lithium interstitial in amorphous SrTiO₃ (net charge +1, mean of per-cell minimum-energy sites) was studied in r2SCAN meta-GGA (remark: a learned potential made the glass), where its Bader charge of Li equals 0.89 e and its net spin moment equals 0 μB. Li on Cu's site at the top of the slip by 1/2[1-10] on (110) in Cu (space group Fm-3m, cubic) was studied in r2SCAN meta-GGA, where its Bader charge of Li (on the site nearest the fault plane) equals 0.84 e, its distance from Li to its nearest atom (on the site nearest the fault plane) equals 2.3 Å, its Bader charge of Li (far from the fault) equals 0.84 e, its distance from Li to its nearest atom (far from the fault) equals 2.538 Å and its relaxation volume (far from the fault) equals 0.4 Å³. Al on Ga's site next to Li on Zn's site in InGaZnO4 (space group P2/m) (Ga and Zn ordered in rows, charge -1, atom: Li with 5 O at 1.95 to 2.47 Å, part of the defect) was studied in r2SCAN meta-GGA, where its Bader charge of Li (ground state) equals 0.86 e. Within r2SCAN+rVV10, one Li atom on a substrate-free 1H-MoTe₂ single layer with an isolated Te vacancy in the upper atomic plane of Te (landing site for approach from below) is found to have a Bader charge of Li of 0.90 e, a Hirshfeld moment of Li of 0.00 μB, a net spin moment of 1 μB and a shortest Li-Te distance of 2.67 Å. Within r2SCAN meta-GGA, an extra Li atom in amorphous Zr2Al2O7 (charge 0, mean over cells' lowest sites) (remark: a learned potential made the glass; charge or spin leaves the guest in some cells) is found to have a Bader charge of Li of 0.90 e and a net spin moment of 1 μB. Within rev-vdW-DF2, one Li atom on a substrate-free 1H-TaS₂ single layer with an isolated S vacancy in the upper atomic plane of S (landing site when arriving from above) is found to have a Bader charge of Li of 0.90 e, a Hirshfeld moment of Li of 0.00 μB, a net spin moment of 0 μB, a shortest Li-S distance of 2.36 Å and a shortest Li-Ta distance of 3.06 Å. Within r2SCAN+rVV10, Li (single atom) / free-standing 1L h-BN with divacancy (as adsorbed) is found to have a Bader charge of Li of 0.89 e, a Hirshfeld moment of Li of 0.01 μB, a net spin moment of 1 μB and a shortest Li-N distance of 1.90 Å. Within r2SCAN+rVV10, one Li atom on free-standing monolayer 1T-PtSe2 with one Se vacancy in the upper face (where it lands from above) is found to have a Bader charge of Li of 0.91 e, a Hirshfeld moment of Li of 0.02 μB, a net spin moment of 1 μB and a shortest Li-Pt distance of 2.62 Å.